Simulation summary

Al2InSb3 (space group Cmc2_1) | r2SCAN+rVV10 | elastic shear modulus: 28 GPa | Young's modulus of elasticity: 72 GPa
Sc4SbTe3 (space group I4/mmm) | r2SCAN+rVV10 | E_form: -1.27 eV per atom